Calculated properties

Q: What does DFT (LDA) give for GaIn$_2$Ti$_9$N$_3$ in P$\bar{3}$m1?
A: The calculated band gap is 0.00 eV.